Crystal & Case & Functional & Remark & Principal ⁹Be hyperfine value (smallest in size) [MHz] & Principal ⁹Be hyperfine value (middle in size) [MHz] & Principal ⁹Be hyperfine value (largest in size) [MHz] \\
\hline
β-Ga$_{2}$O$_{3}$ & defect pair of Be replacing Ga and C replacing O (Be$_{\mathrm{Ga}}$–C$_{\mathrm{O}}$), charge 0, spin 1/2, on the Ga site with 4 O at a mean 1.84 Å and the O site with 3 Ga at a mean 1.87 Å, about C1 symmetry, nucleus: Be with 3 O at 1.61 to 1.67 Å, part of the defect, 2.35 Å from the atom with the most spin & HSE06 hybrid DFT & this charge is never the stable one & -1.19 & -1.24 & -6.30 \\
AlN & defect pair of Be replacing Al and S replacing N (Be$_{\mathrm{Al}}$–S$_{\mathrm{N}}$), charge +1, spin 1/2, about Cs symmetry, nucleus: Be with 2 N at 1.63 Å and 1 S at 2.04 Å, part of the defect, 2.5 Å from the atom with the most spin & HSE06 hybrid DFT & - & 0.41 & 2.39 & 2.43 \\